DFT results

PBEsol run on scheelite-type barium tungsten oxide [I4_1/a], Ba-site Gd, 25% Gd finished: total spin moment per cell = 6.094 μ_B, maximum atom-resolved spin moment = 6.691 μ_B
PBEsol run on (100)-oriented ordered Cd0.5Zn0.5Se surface [Pmn2_1], 8.2 Å film finished: ionization energy = 5.83 eV
HSEsol run on V-phase Sc2AlSi2 finished: theoretical energy gap = 0.00 eV
OFR2 run on Yb2PdPt5 [I4/mmm] (remark: 4f levels left out) finished: theoretical energy gap = 0.00 eV
r2SCAN run on EuCr2As2 [Immm], Cr-site Ni, 1 in 16 finished: substitution energy E_sub = 0.09 eV
AM05 run on stannite-type Cu2HgSnSe4, Sn-site Ta, 1 in 4 (remark: doubtful: it includes the strain energy of another functional's geometry) finished: substitution energy E_sub = 0.33 eV
HSE06 run on SrNiGe2 [R-3m], neutral Ge monovacancy, 32-atom cell, from the pure elements (remark: doubtful: it includes the strain energy of another functional's geometry) finished: defect formation energy = 1.56 eV
PBEsol run on Fe2Ir2O7 [Fd-3m] (remark: not the ground state) finished: theoretical energy gap = 0.00 eV
r2SCAN+D3(BJ) run on SrO4Cl2 [Ccce], sheet, 1 layer finished: electron affinity = 1.60 eV
PBEsol run on (100)-oriented AgCu surface [P4/nmm], 7.1 Å film finished: electron work function = 4.29 eV
HSE12 run on AgZnGaTe3 [Cm], (010) surface, 4.3 Å film finished: theoretical energy gap = 2.83 eV
HSEsol run on Hf2TaS4Se2 [P3m1] finished: near-Fermi-level density of states (DOS, window half-width ≈ 0.4 eV) = 0.217 states/eV per atom